Simulation summary

When MgC2Se2O6F6 (space group No. 148) is calculated with HSE06+D3, the magnetic moment is 0.00 μB per atom.
We ran r²SCAN on LiIrO3 (space group No. 51) and found that its magnetic moment is 0.00 μB per atom.
We ran r²SCAN on Sr2RhCu (space group R3m) and found that its magnetic moment is 0.00 μB per atom.
When Sr17Cu18ZnP18 (space group C2) is calculated with HSE06, the magnetic moment is 0.00 μB per atom.
We ran r²SCAN on Cu2ZnTiSe4 (space group No. 31) and found that its magnetic moment is 0.00 μB per atom.
When ScZn2Ge (space group P4/mmm) is calculated with r2SCAN+rVV10, the magnetic moment is 0.00 μB per atom.
We ran r²SCAN on Sc3RhO6 (space group No. 206) and found that its magnetic moment is 0.00 μB per atom.
We ran r²SCAN on Sr2MgTeO6 (space group No. 87) and found that its magnetic moment is 0.00 μB per atom.
When Sc8ReAu2 (space group No. 12) is calculated with r²SCAN, the magnetic moment is 0.00 μB per atom.
We ran r²SCAN on ScMg2Ag (space group F-43m) and found that its magnetic moment is 0.00 μB per atom.
We ran r²SCAN on Zr2TaC2 (space group No. 15) and found that its magnetic moment is 0.00 μB per atom.
When RbAg2SbS4 (space group No. 154) is calculated with r²SCAN, the magnetic moment is 0.00 μB per atom.
When BiSc4Te3 (space group No. 187) is calculated with r2SCAN+rVV10, the magnetic moment is 0.00 μB per atom.
We ran r2SCAN+rVV10 on Pr2PdBi4 (space group No. 115) (remark: 4f moments left out) and found that its magnetic moment is 0.00 μB per atom.
When ZnSiBiSb (space group No. 160) is calculated with r2SCAN+rVV10, the magnetic moment is 0.00 μB per atom.
When NpAl3 (space group No. 221) is calculated with r²SCAN, the magnetic moment is 0.00 μB per atom.